Simulation summary

Within HSE06-D3(BJ)//r2SCAN+rVV10, the reaction Al* + 3 F* + 3 CH4(g) → Al vacancy + Al(CH3)3(g) + 3 HF(g) at a top Al atom (originally bonded to 5 F) on amorphous AlF3 (1.39 nm² cell) (remark: r2SCAN+rVV10 missed its lab check on which materials etch; one site of one small amorphous model) is found to have an overall reaction energy, normalized per atom removed of 9.51 eV. Within HSE06-D3(BJ)//r2SCAN+rVV10, the reaction Al* + 3 F* + 2 SiCl4(g) → Al vacancy + AlFCl2(g) + 2 SiFCl3(g) at a top Al atom (originally bonded to 3 F and 3 O) on F-terminated α-Al2O3(0001) (10.2 F/nm²) (restructured surface, 1.37 nm² supercell) (remark: r2SCAN+rVV10 missed its lab check on which materials etch; the starting site has a lower form; the surface has many rebuilt forms, and lower ones may exist) is found to have an overall reaction energy, normalized per atom removed of 3.98 eV.